When Ba3CdIn2 (P-3m1) is calculated with r²SCAN, for the best-conducting or the mean polarisation, the lowest plasmon energy for the electric field along the most conductive direction or averaged over directions is 8.80 eV.
When Ag9Cu8Ga21O36 (P-3m1) (wavelength: 950, thickness: 10) is calculated with PBEsol, for the best-conducting or the mean polarisation, the lowest plasmon energy for the electric field along the most conductive direction or averaged over directions is 1.50 eV.
We ran PBE, for the best-conducting or the mean polarisation on AcAu2 (P6/mmm) (wavelength: 633, thickness: 10) and found that its lowest plasmon energy for the electric field along the most conductive direction or averaged over directions is 2.81 eV.
We ran r²SCAN, for the best-conducting or the mean polarisation on ZrGeSb (P4/nmm) and found that its lowest plasmon energy for the electric field along the most conductive direction or averaged over directions is 17.44 eV.